First-principles data

We ran r²SCAN on Hf2V4AsP (Amm2) (1 + 1 superlattice) and found that its average distance between As and its 9 nearest neighbours is 2.551 Å.